Calculated properties

formula  symmetry  system  method  net magnetization [μB per atom]
Mn2As (dimanganese arsenide)  P4/nmm, No. 129  at the lattice parameters of Mn2Sb  PBEsol+SOC  1.8